Formula & Case & Functional & Remark & E$_{a}$ relative to separately adsorbed reactants [eV] \\
\hline
the reaction MoO2Br2* + B* → MoO2Br* + BBr* on Mo(110) precovered with 23.2 B per nm² & 1.12 nm² cell & optB88-vdW//rev-vdW-DF2 & the same calculation in rev-vdW-DF2 missed its lab check on clean surfaces' barriers; only an estimate, as no saddle converged & 0.01 \\
reaction Ru(C2H5)Cp(CO)2* + O* → Ru(C2H4)Cp(CO)2* + OH* on Ru(0001) precovered with 5.0 O per nm² & 1.59 nm² cell & RPBE//rev-vdW-DF2 & - & 2.03 \\
NH$_{2}$* + O* → NH* + OH* step on the (111) surface of Ni & - & optB88-vdW//rev-vdW-DF2 & the same calculation in rev-vdW-DF2 missed its lab check & 1.06 \\
C$_{2}$H$_{5}$* + O* → CH$_{3}$CH* + OH* step on the (211) surface of Ir & - & optB88-vdW//rev-vdW-DF2 & the same calculation in rev-vdW-DF2 missed its lab check & 1.51 \\